Computed values

Compound & Symmetry & Functional & Electron density of states mass [m_e] & Effective density of conduction states at 300 K [per cm³] & Distance to the next conduction band [eV] & Hole mass [m_e] & Hole density of states mass [m_e] & Effective density of valence states at 300 K [per cm³] \\
\hline
K2IrCuH6 & No. 164 & r2SCAN & 1.7 & 5.5e+19 & 0.71 & 3.0 & 11 & 9.4e+20 \\